DFT results

| Compound | Symmetry | System | Theory | Electric quadrupole interaction constant eQV_zz/h of O-17 [MHz] | Spin-up minus spin-down electron count in the atom's Voronoi cell [electrons] |
|---|---|---|---|---|---|
| baddeleyite-type HfO₂ | - | C_O-Ca_Hf pair, charge 0, spin 1, on the O site with 3 Hf at a mean 2.08 Å, about C1 symmetry, nucleus: O with 3 Hf at 2.13 to 2.19 Å and 1 Ca at 2.36 Å, 2.79 Å from the atom with the most spin | r2SCAN on HSE06 geometries | 1.30 | 0.034 |
| α-Al₂O₃ | R3̄c | Mn_Al defect, charge 0, spin 2, about C1 symmetry, nucleus: O with 3 Al at 1.83 to 1.94 Å and 1 Mn at 1.96 Å, 1.96 Å from the atom with the most spin | r2SCAN on HSE06 geometries | 2.13 | 0.074 |